Simulation summary

[hybrid DFT (HSE06)] A-type lanthanum sesquioxide, vacant O site (VO), charge -2, spin 1, on the O site with 4 La at a mean 2.39 Å, about C3v symmetry, nucleus: O with 4 La at 2.35 to 2.48 Å, 8.49 Å from the atom with the most spin: p-orbital spin population in the atom's PAW sphere = -0.001 electrons
[hybrid DFT (HSE06)] m-zirconium(IV) oxide, Si–Hf defect pair (SiZr–HfZr), charge -1, spin 1/2, about C1 symmetry, nucleus: O with 1 Si at 1.66 Å, 1 Hf at 2.12 Å and 1 Zr at 2.22 Å, 1.66 Å from the atom with the most spin: p-orbital spin population in the atom's PAW sphere = 0.037 electrons
[hybrid DFT (HSE06)] α-Al2O3 (space group R-3c), C on O's site next to Ga on Al's site, charge -1, spin 1/2, about C1 symmetry, nucleus: O with 3 Al at 1.85 to 1.93 Å and 1 Ga at 1.94 Å, 3.01 Å from the atom with the most spin: p-orbital spin population in the atom's PAW sphere = 0.011 electrons
[hybrid DFT (HSE06)] m-hafnium(IV) oxide, Sn–Al defect pair (SnHf–AlHf), charge 0, spin 1/2, about C1 symmetry, nucleus: O with 1 Al at 1.93 Å and 2 Hf at 2.02 to 2.04 Å, 2.63 Å from the atom with the most spin (remark: a lower, rearranged state exists): p-orbital spin population in the atom's PAW sphere = 0.024 electrons
[hybrid DFT (HSE06)] β-gallium sesquioxide, Be–Be defect pair (BeGa–BeGa), charge -1, spin 1/2, on the Ga site with 4 O at a mean 1.84 Å and the Ga site with 4 O at a mean 1.84 Å, about Cs symmetry, nucleus: O with 2 Be at 1.81 Å and 1 Ga at 2.12 Å, with the most spin: p-orbital spin population in the atom's PAW sphere = 0.714 electrons
[hybrid DFT (HSE06)] alpha-quartz silicon(IV) oxide (space group P3₂21), vacancy–S defect pair (VSi–SO), charge +1, spin 1/2, about C1 symmetry, nucleus: O with 2 Si at 1.61 to 1.62 Å, 3.5 Å from the atom with the most spin (remark: this charge is never the stable one): p-orbital spin population in the atom's PAW sphere = 0.003 electrons
[hybrid DFT (HSE06)] hafnium zirconate (space group Pc), Ta–C defect pair (TaHf–CO), polar orthorhombic phase, Hf and Zr in alternate (001) planes, charge 0, spin 1/2, on the O site with 2 Hf and 1 Zr at a mean 2.11 Å, about C1 symmetry, nucleus: O with 1 Hf at 2.05 Å, 1 Ta at 2.11 Å and 1 Zr at 2.19 Å, 2.69 Å from the atom with the most spin (remark: this charge is never the stable one): p-orbital spin population in the atom's PAW sphere = 0.031 electrons
[hybrid DFT (HSE06)] HfSiO4 (space group I41/amd), Si on Hf's site next to Si on Hf's site, charge +3, spin 3/2, about C1 symmetry, nucleus: O with 1 Si at 1.70 Å and 1 Hf at 2.36 Å, with the most spin: p-orbital spin population in the atom's PAW sphere = 0.704 electrons
[hybrid DFT (HSE06)] wurtzite aluminium nitride (space group P6₃mc), Ru-for-Al substitution (RuAl), charge +2, spin 1/2, about Cs symmetry, nucleus: N with 1 Ru at 1.86 Å and 3 Al at 1.96 to 2.01 Å, 1.86 Å from the atom with the most spin: p-orbital spin population in the atom's PAW sphere = 0.057 electrons
[hybrid DFT (HSE06)] wurtzite gallium mononitride, In–Cd defect pair (InGa–CdGa), charge +1, spin 1, about C1 symmetry, nucleus: N with 3 Ga at 1.94 to 1.96 Å and 1 Cd at 2.19 Å, with the most spin: p-orbital spin population in the atom's PAW sphere = 0.307 electrons
[hybrid DFT (HSE06)] rutile tin(IV) oxide, Pt-for-Sn substitution (PtSn), charge +1, spin 1/2, about D2h symmetry, nucleus: O with 1 Pt at 2.00 Å and 2 Sn at 2.08 to 2.11 Å, 2.0 Å from the atom with the most spin, mean of 4 alike: p-orbital spin population in the atom's PAW sphere = 0.022 electrons
[hybrid DFT (HSE06)] α-quartz germanium(IV) oxide, Y–Al defect pair (YGe–AlGe), charge -1, spin 1/2, about C1 symmetry, nucleus: O with 1 Ge at 1.71 Å and 1 Al at 1.72 Å, 2.62 Å from the atom with the most spin: p-orbital spin population in the atom's PAW sphere = 0.053 electrons